Calculated properties

## amorphous form of InGaZnO4, Ga atom (neighbours O at 1.90, 1.91, 1.91 and 2.01 Å; H at 1.73 Å; nearest metal Zn at 3.05 Å; 1.73 Å from the defect) at an O vacancy holding one H (charge +1; as H on metal; the missing O was bonded to 3 In and 1 Ga; nearest metals Ga at 1.9 Å, In at 2.2 Å, In at 2.4 Å, In at 2.6 Å and Ga at 3.6 Å)
r²SCAN ΔSCF results
remark: not checked against measurements; a learned potential made the glass; without the cell's charged background, about 0.2 eV higher per unit of positive charge
Ga 2p core-level shift (CLS) from the mean Ga binding energy in the pristine film: 0.51 eV